DFT results

Within r²SCAN+rVV10 with HSE06 band edges, monolayer MoSSe (S side down) on NbC(100) (remark: this method failed a lab check: a barrier's change between two contacts, against spectra) is found to have an n-type Schottky barrier of 0.191 eV and a p-type Schottky barrier of 1.756 eV. R-3m Bi3Se4(0001) on I4/mmm KAgO(211) was studied in r²SCAN+rVV10 with HSE06 band edges (remark: this method failed a lab check: a barrier's change between two metals on one substrate), where its n-type Schottky barrier equals 2.14 eV and its p-type Schottky barrier equals 0.82 eV. P63/mmc La(0001) on Pna21 BeSiN2(100) was studied in r²SCAN+rVV10 with HSE06 band edges (remark: this method failed a lab check: a barrier's change between two metals on one substrate), where its n-type Schottky barrier equals 3.00 eV and its p-type Schottky barrier equals 3.50 eV. Within r²SCAN+rVV10 with HSE06 band edges, a Pm-3m BaNbO3(100)/P-42m AgIn5Se8(001) stack (remark: this method failed a lab check: a barrier's change between two metals on one substrate) is found to have an n-type Schottky barrier of -0.16 eV and a p-type Schottky barrier of 1.34 eV.